{"compound": "aqueous oxidation of the Si-Si bond of SiH2-Si on an edge of a ten-atom cage cut from silicon and capped with H, as on a (100) face (a cluster model of silicon) by peracetic acid", "system": "single-step oxidation in 1 M etchant, 3 extra water molecules treated explicitly", "method": "PBE0-D3(BJ)/SMD//B3LYP-D4", "remark": "this method missed its lab check", "Gibbs energy change ΔG for forming the prereaction complex from the separated reactants at 25 °C [kJ/mol]": 22.2, "Gibbs energy of the transition state relative to the separated reactants (2 Si-O bonds form, Si-Si breaks, O-O breaks and H transfer, 25 °C) [kJ/mol]": 105.6, "ΔG of the product complex vs. separated reactants (25 °C) [kJ/mol]": -420.4}
{"compound": "aqueous HF + H3O⁺ etch step on SiN_x (cage cluster Si4(NH)6, Si-N bond broken at corner SiF-NH, other corners H-passivated)", "system": "3 additional explicit water molecules, 1 M preassociated etchant, associative pathway", "method": "LC-ωPBE-D3(BJ)/SMD//B3LYP-D4", "remark": "this method missed its lab check", "Gibbs energy change ΔG for forming the prereaction complex from the separated reactants at 25 °C [kJ/mol]": -19.1, "ΔG‡(TS1) relative to separated reactants (Si–F formation + 2 H transfers, 25 °C) [kJ/mol]": -6.1, "free energy of the adduct intermediate relative to the isolated reactants at 25 °C [kJ/mol]": -88.0, "ΔG of the product complex vs. separated reactants (25 °C) [kJ/mol]": -166.7}